First-principles data

Formula; Symmetry; Case; Theory; Result
Sr₀.₇₅Ca₀.₂₅Ta₂O₆; Pnma; randomly substituted solid solution; r²SCAN; "mean nearest neighbour distances (Sr–O) 2.59 Å; mean nearest neighbour distances (Ca–O) 2.52 Å"
Sn0.929Si0.071O2; P42/mnm; random alloy; r²SCAN; "mean nearest neighbour distances (Sn–O) 2.06 Å; mean nearest neighbour distances (Si–O) 1.85 Å"
Pb0.255Sr0.745S; Fm-3m; random alloy; r2SCAN+rVV10; "mean nearest neighbour distances (Pb–S) 3.01 Å; mean nearest neighbour distances (Sr–S) 3.00 Å"
LaSc₀.₂₅Pd₀.₇₅O₃; Pnma; randomly substituted solid solution; r²SCAN; "mean nearest neighbour distances (Sc–O) 2.09 Å; mean nearest neighbour distances (Pd–O) 2.10 Å"
Y2MoMnO7; Fd-3m; random alloy; r2SCAN+U; "mean nearest neighbour distances (Mo–O) 1.98 Å; mean nearest neighbour distances (Mn–O) 2.02 Å"
Hf(S₀.₇₄₀₅Te₀.₂₅₉₅)₂; P3̄m1; randomly substituted solid solution; r2SCAN+rVV10; "mean nearest neighbour distances (Hf–S) 2.55 Å; mean nearest neighbour distances (Hf–Te) 2.88 Å"
Mo₀.₅Sn₀.₅O₂; P4₂/mnm; randomly substituted solid solution; r2SCAN+U; "mean nearest neighbour distances (Mo–O) 2.04 Å; mean nearest neighbour distances (Sn–O) 2.06 Å"
Ge₀.₇₃₈Ti₀.₂₆₂O₂; P4₂/mnm; randomly substituted solid solution; r²SCAN; "mean nearest neighbour distances (Ge–O) 1.89 Å; mean nearest neighbour distances (Ti–O) 1.95 Å"
Ni₀.₆₂₅Mg₀.₃₇₅MoO₄; P2/c; randomly substituted solid solution; r2SCAN+U; "mean nearest neighbour distances (Ni–O) 2.06 Å; mean nearest neighbour distances (Mg–O) 2.08 Å"
V₀.₂₅Nb₀.₇₅B₂; P6/mmm; randomly substituted solid solution; r²SCAN; "mean nearest neighbour distances (V–B) 2.39 Å; mean nearest neighbour distances (Nb–B) 2.42 Å"
CdTeS (S content 11.4%); F4̄3m; randomly substituted solid solution; r2SCAN+rVV10; "mean nearest neighbour distances (Cd–Te) 2.82 Å; mean nearest neighbour distances (Cd–S) 2.58 Å"
NbVCAs; P6₃/mmc; randomly substituted solid solution; r²SCAN; "mean nearest neighbour distances (Nb–C) 2.20 Å; mean nearest neighbour distances (V–C) 2.11 Å"
Ag₃Sn₀.₅Sb₀.₅; Pmmn; randomly substituted solid solution; r²SCAN; "mean nearest neighbour distances (Ag–Sn) 3.00 Å; mean nearest neighbour distances (Ag–Sb) 3.03 Å"
Sc0.25Mg0.75B2; P6/mmm; random alloy; r²SCAN; "mean nearest neighbour distances (Sc–B) 2.50 Å; mean nearest neighbour distances (Mg–B) 2.51 Å"
Ag0.746Al0.254; Fm-3m; random alloy; r²SCAN; "mean nearest neighbour distances (Ag–Ag) 2.90 Å; mean nearest neighbour distances (Ag–Al) 2.83 Å; mean nearest neighbour distances (Al–Al) 2.91 Å"
Ir₀.₇₄₆Ag₀.₂₅₄; Fm3̄m; randomly substituted solid solution; r²SCAN; "mean nearest neighbour distances (Ir–Ir) 2.73 Å; mean nearest neighbour distances (Ir–Ag) 2.81 Å; mean nearest neighbour distances (Ag–Ag) 2.75 Å"
Al₃.₅Ir₀.₅C₃; R3̄m; randomly substituted solid solution; r²SCAN; "mean nearest neighbour distances (Al–C) 2.06 Å; mean nearest neighbour distances (Ir–C) 2.21 Å"
Pt0.952Ir0.048S2; P-3m1; random alloy; r2SCAN+rVV10; "mean nearest neighbour distances (Pt–S) 2.39 Å; mean nearest neighbour distances (Ir–S) 2.37 Å"
AlGaP (Al content 75.4%); F4̄3m; randomly substituted solid solution; r²SCAN; "mean nearest neighbour distances (Al–P) 2.37 Å; mean nearest neighbour distances (Ga–P) 2.37 Å"
Cd₀.₈₇₅V₀.₁₂₅S; P6₃mc; randomly substituted solid solution; r2SCAN+rVV10; "mean nearest neighbour distances (Cd–S) 2.54 Å; mean nearest neighbour distances (V–S) 2.41 Å"
Mg₀.₆₅Zn₀.₃₅WO₄; P2/c; randomly substituted solid solution; r²SCAN; "mean nearest neighbour distances (Mg–O) 2.09 Å; mean nearest neighbour distances (Zn–O) 2.11 Å"
Ga0.75B0.25N; P63mc; random alloy; r²SCAN; "mean nearest neighbour distances (Ga–N) 1.93 Å; mean nearest neighbour distances (B–N) 1.67 Å"
Lu₂Ru₁.₅Sn₀.₅O₇; Fd3̄m; randomly substituted solid solution; r²SCAN; "mean nearest neighbour distances (Ru–O) 1.99 Å; mean nearest neighbour distances (Sn–O) 2.04 Å"
Ta2.25Zr0.75AlC2; P63/mmc; random alloy; r²SCAN; "mean nearest neighbour distances (Ta–C) 2.21 Å; mean nearest neighbour distances (Zr–C) 2.28 Å"